lithium vanadium oxide (LiV6O7) (R-3m); r²SCAN; elongation of the equilibrium shape 1; flatness of the equilibrium shape 1.42; share of the equilibrium shape on its main form of face 67 %; mean surface energy of the equilibrium shape 1.24 J/m²; formation energy of a 5 nm particle -2.186 eV per atom; sphericity of the equilibrium shape 0.84
barium gallium oxide (Ba4Ga2O7) (P21/c); r²SCAN; elongation of the equilibrium shape 1.06; flatness of the equilibrium shape 1.29; share of the equilibrium shape on its main form of face 33 %; mean surface energy of the equilibrium shape 0.74 J/m²; formation energy of a 5 nm particle -2.549 eV per atom; sphericity of the equilibrium shape 0.89
Ba4Sn2O (P21/m); r2SCAN+rVV10; elongation of the equilibrium shape 1.19; flatness of the equilibrium shape 1.2; share of the equilibrium shape on its main form of face 27 %; mean surface energy of the equilibrium shape 0.52 J/m²; formation energy of a 5 nm particle -1.174 eV per atom; sphericity of the equilibrium shape 0.93
orthorhombic PdSe2 (Pbca); r2SCAN+rVV10; elongation of the equilibrium shape 1.32; flatness of the equilibrium shape 2.28; share of the equilibrium shape on its main form of face 57 %; mean surface energy of the equilibrium shape 0.42 J/m²; formation energy of a 5 nm particle -0.222 eV per atom; sphericity of the equilibrium shape 0.75